Calculated properties

| crystal | theory | remark | minimum energy thermochemically required for the reaction at 0 K [eV] |
|---|---|---|---|
| production of OH⁻ plus SiF<sub>2</sub>(OH) by dissociative attachment of a free electron to vapor-phase SiF<sub>2</sub>(OH)<sub>2</sub> | ωB97M-V//ωB97X-D3(BJ) | not checked against measurements | 4.24 |